Calculated properties

3R-copper indium oxide; hybrid DFT (HSE06); calculated E_g^dir 2.64 eV; calculated band-gap energy (incl. SOC) 1.68 eV
potassium digermanate (P2₁/c, No. 14); derived from HSE06, and from the study of self-trapping (r2SCAN, with the carrier's self-interaction removed), with any spin-orbit correction; calculated separation of the self-trapped hole level from the CBM (any SOC correction included in the gap) 2.71 eV